4H-SiC, Be(Si), at a hexagonal (h) Si lattice site, total spin moment 1 μB in the -1 charge state and 0 μB in the -2 charge state
functional: DFT (r2SCAN)
remark: from an extrapolated curve; such barriers missed their lab check, and real ones can be far lower
Marcus barrier for conduction-band electron capture by the -1 charge state: 0.87 eV
ΔE_b for h⁺ capture (Marcus), initial charge state -2: 0.06 eV

sapphire (Al2O3), Rh(i), spin-polarized, total moment 1 μB at charge state 0 and 0 μB at charge state -1
functional: DD-r2SCAN
remark: one vibration describes it poorly; other motions may carry the capture; such barriers missed their lab check, and real ones can be far lower
Marcus barrier for conduction-band electron capture by the 0 charge state: 0.10 eV

β-Ga2O3, V(O), O site surrounded by 3 Ga atoms averaging 1.91 Å away, m_tot(q = +2) = 0 μB, m_tot(q = +1) = 1 μB, q = +2 not in its ground-state configuration
functional: DD-r2SCAN
remark: one charge is never the lowest (negative U); one vibration describes it poorly; the host also self-traps holes; from an extrapolated curve; such barriers missed their lab check, and real ones can be far lower
ΔE_b for h⁺ capture (Marcus), initial charge state +1: 0.37 eV

monoclinic HfO2 [P21/c], Ta on Hf's site, net spin 1 μB at charge 0 and 2 μB at charge -1
functional: DD-r2SCAN
remark: such barriers missed their lab check, and real ones can be far lower
Marcus barrier for conduction-band electron capture by the 0 charge state: 0.00 eV

beta-Si3N4 [P6_3/m], Si(i), spin-polarized, total moment 0 μB at charge state -2 and 1 μB at charge state -3
functional: hybrid DFT (HSE06)
remark: such barriers missed their lab check, and real ones can be far lower
Marcus barrier for conduction-band electron capture by the -2 charge state: 0.09 eV
ΔE_b for h⁺ capture (Marcus), initial charge state -3: 1.73 eV

diamond cubic Si [Fd-3m], Pd on Si's site, net spin 0 μB at charge +2 and 1 μB at charge +1
functional: HISS
remark: the carrier changes its orbital on the way; such barriers missed their lab check, and real ones can be far lower
Marcus barrier for conduction-band electron capture by the +2 charge state: 2.19 eV
classical hole capture barrier at charge +1 from the configuration coordinate diagram: 0.00 eV
ΔE_b for h⁺ capture (Marcus), initial charge state +1: 0.00 eV

GaN, As(N), spin-polarized, total moment 1 μB at charge state +1 and 0 μB at charge state 0
functional: DD-r2SCAN
remark: such barriers missed their lab check, and real ones can be far lower
ΔE_b for h⁺ capture (Marcus), initial charge state 0: 0.01 eV

HfZrO4 [Pc], vacancy of Zr, net spin 0 μB at charge -2 and 1 μB at charge -3, in a metastable form at charge -2
functional: HISS
remark: a lower electronic state was found; one charge is never the lowest (negative U); one vibration describes it poorly; the host also self-traps holes; from an extrapolated curve; such barriers missed their lab check, and real ones can be far lower
ΔE_b for h⁺ capture (Marcus), initial charge state -3: 0.22 eV

InGaZnO4 [P2/m], P(O), no cation disorder, O site with first shell of 3 In + 1 Zn at mean distance 2.12 Å, net spin moment 1 μB in charge state +4 and 0 μB in charge state +3
functional: DD-r2SCAN
remark: it has rearranged away from the named sites; one charge is never the lowest (negative U); an unsure charge correction; one vibration describes it poorly; such barriers missed their lab check, and real ones can be far lower
Marcus barrier for conduction-band electron capture by the +4 charge state: 0.02 eV
classical hole capture barrier at charge +3 from the configuration coordinate diagram: 0.52 eV
ΔE_b for h⁺ capture (Marcus), initial charge state +3: 0.36 eV

AlN, N(Al), μ_tot(q = 0) = 0 μB, μ_tot(q = -1) = 1 μB, q = -1 in a metastable atomic configuration
functional: HISS
remark: a lower electronic state was found; other motions may carry the capture; one vibration describes it poorly; such barriers missed their lab check, and real ones can be far lower
ΔE_b for h⁺ capture (Marcus), initial charge state -1: 0.14 eV

Ge, Pt(Ge), spin-polarized, total moment 0 μB at charge state 0 and 1 μB at charge state -1
functional: DFT (r2SCAN)
remark: the spin is unsure; the carrier changes its orbital on the way; such barriers missed their lab check, and real ones can be far lower
Marcus barrier for conduction-band electron capture by the 0 charge state: 0.01 eV

cubic diamond (C), V(C), spin-polarized, total moment 3 μB at charge state -1 and 2 μB at charge state -2
functional: DD-r2SCAN
remark: such barriers missed their lab check, and real ones can be far lower
Marcus barrier for conduction-band electron capture by the -1 charge state: 0.59 eV

CuAu-type InGaAs2, Ir(Ga), spin-polarized, total moment 1 μB at charge state +1 and 2 μB at charge state 0
functional: HISS
remark: the spin is unsure; such barriers missed their lab check, and real ones can be far lower
Marcus barrier for conduction-band electron capture by the +1 charge state: 0.19 eV
ΔE_b for h⁺ capture (Marcus), initial charge state 0: 0.06 eV

InP, Ir(In), spin-polarized, total moment 0 μB at charge state +2 and 1 μB at charge state +1
functional: HISS
remark: such barriers missed their lab check, and real ones can be far lower
Marcus barrier for conduction-band electron capture by the +2 charge state: 1.58 eV
classical hole capture barrier at charge +1 from the configuration coordinate diagram: 0.03 eV
ΔE_b for h⁺ capture (Marcus), initial charge state +1: 0.02 eV

bixbyite In2O3 [Ia-3], vacancy of O next to interstitial H, net spin 1 μB at charge +2 and 0 μB at charge +1, in a metastable form at charge +2
functional: hybrid DFT (HSE06)
remark: one charge is never the lowest (negative U); the pair isn't bound at some charges; one vibration describes it poorly; the host also self-traps holes; from an extrapolated curve; such barriers missed their lab check, and real ones can be far lower
ΔE_b for h⁺ capture (Marcus), initial charge state +1: 0.02 eV

α-quartz SiO2 [P3_221], Cu(Si), spin-polarized, total moment 2 μB at charge state -1 and 1 μB at charge state -2
functional: DFT (r2SCAN)
remark: such barriers missed their lab check, and real ones can be far lower
Marcus barrier for conduction-band electron capture by the -1 charge state: 0.66 eV
ΔE_b for h⁺ capture (Marcus), initial charge state -2: 2.47 eV